With DD-r2SCAN, we obtain for interstitial C in monoclinic ZrO2 (P21/c) (net spin 1 μB at charge +3 and 0 μB at charge +2, in a metastable form at charge +2) (remark: one charge is never the lowest (negative U); such values missed their lab check) an emission linewidth at 0 K for electron capture by the +3 charge state of 0.63 eV. With r2SCAN with half a core hole, we obtain for an O atom (neighbours Zn at 1.92 Å (which has 4 O), Zn at 1.93 Å (4 O), Zn at 2.02 Å (3 O), Zn at 2.06 Å (5 O); 3.53 Å from the defect) at an O vacancy (charge 0; the missing O was bonded to 1 Ga and 3 Zn; nearest metals Zn at 1.7 Å, Zn at 1.8 Å, Zn at 1.9 Å, Ga at 3.0 Å and Zn at 3.2 Å) in amorphous Ga-Zn oxide (Ga:Zn = 1:2) (remark: such values missed their lab check; a learned potential made the glass; includes a lasting rearrangement of the glass) an O K-edge XAS onset shift vs. the same atom in the defect-free structure of -0.16 eV and an O K-edge XAS centroid shift vs. the same atom in the defect-free structure of 0.08 eV. Calculations on the reaction Sn* + 4 F* + 3 SiI4(g) → Sn vacancy + SnFI3(g) + 3 SiFI3(g) at a top Sn atom (originally bonded to 5 O and 1 F) on surface-fluorinated rutile-type SnO₂(110) with an areal F density of 9.3 nm⁻² (in-plane supercell area: 1.29 nm2) with RPBE//r2SCAN+rVV10 (remark: r2SCAN+rVV10 missed its lab check on which materials etch; sensitive to the slab's thickness) yield an overall energy of reaction per atom etched of -0.68 eV. With DFT (r2SCAN), we obtain for an O atom (bonded to 1 Ga and 3 Zn; 2.93 Å from the defect) at an O vacancy (charge +2; the missing O was bonded to 1 In, 1 Ga and 2 Zn; nearest metals Zn at 1.9 Å, Zn at 2.2 Å, Ga at 2.4 Å, In at 2.6 Å and Zn at 3.1 Å) in amorphous mixed oxide of indium, gallium and zinc in the atomic proportions 5:1:6 (remark: not checked against measurements; a learned potential made the glass; without the cell's charged background, about 0.2 eV higher per unit of positive charge; with the core hole its sign may differ) an O 1s binding energy shift in the initial-state approximation, relative to the O mean in the pristine film of 0.42 eV and a defect-induced initial-state shift in the O 1s binding energy of the same atom of -0.16 eV. Calculations on HF-mediated Si–O bond scission in the SiO₂ model cluster Si(OH)₃-OSi(OH)₂F in water (with 3 extra explicit water molecules and 1 M etchant, via an associative route) with ωB97M-V/SMD//B3LYP-D4 (remark: this method missed its lab check) yield an Eel(product complex) − Eel(separated reactants) of -70.7 kJ mol⁻¹. Calculations on the removal of one surface atom as SiH4(g) on Si(110) bearing one H per top Si atom, following adsorption of 9.6 H per nm² (in-plane supercell area: 1.25 nm2) with r2SCAN+rVV10 (remark: not checked against measurements; a rebuilt layer, which a real surface needn't reach; an upper bound) yield a removal energy at the easiest site found, with any ligands taken from the surface of 1.29 eV. Calculations on an O atom (neighbours Zn at 1.95 Å (which has 4 O), Ga at 2.02 Å (4 O), Zn at 2.05 Å (4 O), Zn at 2.12 Å (4 O); 3.97 Å from the defect) at an O vacancy (charge +2; the missing O was bonded to 3 Ga; nearest metals Ga at 2.5 Å, Ga at 3.3 Å, Zn at 3.3 Å, Zn at 3.4 Å and Ga at 3.5 Å) in Ga-Zn-O in the amorphous phase (Ga:Zn at. ratio 2:1) with DFT (r2SCAN) (remark: not checked against measurements; a learned potential made the glass; includes a lasting rearrangement of the glass; without the cell's charged background, about 0.2 eV higher per unit of positive charge; with the core hole its sign may differ) yield an O 1s binding energy shift in the initial-state approximation, relative to the O mean in the pristine film of 0.57 eV and a defect-induced initial-state shift in the O 1s binding energy of the same atom of 0.68 eV. Calculations on the metathesis reaction SiH₂ClCH₃ + BH₃ → SiH₃Cl + BH₂CH₃ in the gas phase with transition-state theory with Eckart tunneling on CCSD(T)//ωB97X-D3(BJ) (remark: not checked against measurements) yield a log₁₀ of the rate coefficient in cm³ molecule⁻¹ s⁻¹ at 100 °C in the high-pressure limit of -23.3, a log₁₀ of the rate coefficient in cm³ molecule⁻¹ s⁻¹ at 200 °C in the high-pressure limit of -21.3, a log₁₀ of the rate coefficient in cm³ molecule⁻¹ s⁻¹ at 300 °C in the high-pressure limit of -20.0 and a log₁₀ of the rate coefficient in cm³ molecule⁻¹ s⁻¹ at 400 °C in the high-pressure limit of -19.1. With DD-RSH-CAM, we obtain for rhodium replacing tantalum in orthorhombic Ta₃N₅ (Cmcm, No. 63) (Wyckoff position 8f, coordinated by 6 N at 2.09 Å on average) (remark: this charge state isn't settled) a dNN(Rh–N) at q = +5 of 1.82 Å, a Rh displacement from the ideal lattice site, charge state +5 of 0.28 Å, a dNN(Rh–N) at q = +4 of 1.90 Å, a Rh displacement from the ideal lattice site, charge state +4 of 0.22 Å, a dNN(Rh–N) at q = +3 of 1.94 Å and a Rh displacement from the ideal lattice site, charge state +3 of 0.13 Å. Calculations on a nitrogen–sulfur defect pair (Nᵢ–S_N) in GaN (energetically preferred configuration in each charge state) with hybrid DFT (HSE06) (remark: not checked against measurements) yield a P_min (q = 0), lowest principal value of the elastic dipole tensor Pij (P > 0 for expansion) of 19.4 eV, a median of the three elastic dipole tensor eigenvalues for the defect with charge 0 (positive when the crystal tends to expand) of 24.2 eV and a largest eigenvalue of the defect force-dipole tensor at charge 0 (positive when the defect expands the lattice) of 32.8 eV. Calculations on an O atom (bonded to 3 In and 1 Zn at 1.96 to 2.21 Å) in In-Zn-O in the amorphous phase (In:Zn at. ratio 2:1) (sample 4, generated by quenching, no defect introduced) with r2SCAN with semicore states (remark: such values missed their lab check; a learned potential made the glass) yield a ¹⁷O quadrupolar coupling constant C_Q of 1.73 MHz. With PBEsol on HSE06 geometries, we obtain for a tantalum–carbon defect pair (Ta_Hf–C_O) in monoclinic HfO₂ (P2₁/c, No. 14) (charge +2, spin 1/2, on the O site with 3 Hf at a mean 2.08 Å, about C1 symmetry, nucleus: O with 1 C at 1.44 Å, 1 Ta at 2.19 Å and 2 Hf at 2.22 to 2.23 Å, 1.44 Å from the atom with the most spin) an a_iso(¹⁷O) of -4.96 MHz, an anisotropic part b of the ¹⁷O hyperfine interaction (A∥ = a_iso + 2b) of -12.1 MHz, a ¹⁷O quadrupole coupling constant of -6.42 MHz and a ∫(ρ↑ − ρ↓) dV over the atom's Voronoi cell of 0.076 electrons. With ωB97M(2) with measured sublimation enthalpies and rev-vdW-DF2's formation energy of the solid, we obtain for the reaction Ni(CH2CHCH2)2(g) + 3 [Al(CH3)2Cl]2(g) → NiAl(s) + 2 Al(CH2CHCH2)(CH3)2(g) + 3 Al(CH3)Cl2(g) + 5 CH3(g) (remark: the same calculation in ωB97M-V missed its lab check) a ΔH_rxn(298 K) of 12.35 eV. With ωB97M-V/C-PCM//B3LYP-D4, we obtain for the aqueous oxidation of the Si-H bond of Si(OSiH3)2(SiH3)-H (a cluster model of silicon's native oxide) by peracetic acid with HF (multi-step oxidation pathway, 3 extra explicit waters, 1 mol L⁻¹ pre-associated etchant) (remark: this method missed its lab check) a free energy of the pre-reaction complex with respect to the isolated reactants at 25 °C of 36.8 kJ mol⁻¹, a Gibbs free energy of the first transition state (Si-O bond formation and H transfer) relative to the separated reactants at 25 °C of 73.7 kJ mol⁻¹, a relative Gibbs energy of the intermediate adduct (25 °C, separated reactants taken as zero) of 74.6 kJ mol⁻¹, a Gibbs energy of the second transition state relative to the separated reactants, H–O forms, Si–H breaks, O–O breaks and 2 H transfers, 25 °C of 112.6 kJ mol⁻¹ and a Gibbs free energy of the product complex relative to the separated reactants at 25 °C of -434.8 kJ mol⁻¹. With DFT (PBEsol), we obtain for anatase TiO₂:Y,V (1 Y and 1 V at Ti sites, 16-formula-unit cell) (most stable configuration found, fully relaxed cell, P1 symmetry, ideal anatase axes with a ≤ b) (remark: not checked against measurements; includes local shifts around the defects) an average Ti polar off-centering along a of 0.004 Å, an average polar displacement of Ti along b of 0.015 Å and a c component of the average Ti polar displacement of 0.032 Å. Calculations on the first transition state in the aqueous cleavage of the Si-N bond of SiF3-N(CH3)2 (a cluster model of SiCN) by water (3 further explicit waters, in pure water, associative path; at this point: Si-O forms) with B3LYP-D4/C-PCM yield an interatomic distance r(Si-N) for the bond to the departing group of 1.688 Å, a modulus of the imaginary frequency ωi of 61 cm-1, a Si···O distance for the bond being formed of 2.627 Å and an angle of the bond being formed to the leaving-group bond of 87 deg.